Simulation summary

| formula | space group | method | remark | result |
|---|---|---|---|---|
| monoclinic Nb$_{4}$Ni$_{2}$In$_{5}$ | No. 10 | r2SCAN meta-GGA | - | formation energy per atom -0.09 eV/atom |
| monoclinic Rb$_{3}$BaPu$_{2}$O$_{9}$ | No. 8 | HSE06 hybrid DFT | - | calculated electronic band gap 2.44 eV |
| tetragonal Zr$_{2}$NbIn | No. 123 | r2SCAN meta-GGA | - | Zr 4d partial density of states at the Fermi level per eV per Zr atom 0.74; Nb 4d partial density of states at the Fermi level per eV per Nb atom 0.98; In 5s partial density of states at the Fermi level per eV per In atom 0.014; In 5p partial density of states at the Fermi level per eV per In atom 0.29 |
| tetragonal Mg$_{5}$Ag | No. 123 | r2SCAN meta-GGA | - | Ag 4d partial density of states at the Fermi level per eV per Ag atom 0.029 |
| aravaipaite (Pb$_{3}$AlF$_{9}$·H$_{2}$O) | No. 2 | r2SCAN meta-GGA | - | O quadrupolar coupling magnitude 7.55 MHz; highest NQR transition frequency for O 2.04 MHz |
| trigonal TaNbRu | No. 156 | r2SCAN meta-GGA | - | density of states at the Fermi level with spin-orbit coupling 0.36 per eV per atom; cohesive energy per atom with spin-orbit coupling (SOC) 7.01 eV/atom |
| tetragonal HfPd$_{14}$Al | No. 123 | r2SCAN meta-GGA | - | R(450 nm) 58 %; R(550 nm) 59 %; R(633 nm) 62 %; R(650 nm) 63 % |
| orthorhombic Cr$_{2}$Ni$_{5}$Rh | No. 71 | r2SCAN meta-GGA | - | imaginary part of the interband dielectric function at 3 eV 14; imaginary part of the interband dielectric function at 5 eV 6.7 |
| monoclinic AcPaMoO$_{6}$ | No. 7 | r2SCAN meta-GGA | - | energy above hull (E$_{hull}$) 232 meV/atom; cohesive energy (E$_{coh}$) 6.72 eV/atom; ρ$_{calc}$ 9.04 g/cm^3; ΔE$_{f}$ with SOC -3.107 eV/atom |
| orthorhombic Hf$_{6}$Zn$_{5}$In | No. 71 | r2SCAN meta-GGA | - | R(450 nm) 52 %; R(550 nm) 51 %; R(633 nm) 54 %; R(650 nm) 54 % |
| orthorhombic Ba$_{4}$CaCu$_{2}$O$_{6}$(CO$_{3}$) | No. 38 | HSE06 hybrid DFT | Its Cu is formally divalent, but has no moment here. Opposed spins weren't tried, and may lie lower and have a far wider gap, so this state and its values may be false | calculated electronic band gap 2.11 eV |
| cubic Co$_{7}$Al | No. 225 | r2SCAN meta-GGA | - | volume per atom 11.1 Å3/atom |